a search for hops corrected in HSE06 (with a learned potential, which alone relaxed some or all structures) run on tetragonal Y2Ge2O7, ion: Li, by: interstitial, directions: 1 finished: HSE06-calculated migration energy Em of Li_i along the easiest route = 1.154 eV
HSE06 (on a learned potential's structures, which DFT didn't relax again where its forces were small, with any size correction from that potential's own relaxations, and in HSE06's lattice) run on Mg4VO5 [I4/m], ion: Li, by: interstitial, directions: 1 finished: HSE06-calculated migration energy Em of Li_i along the easiest route = 1.431 eV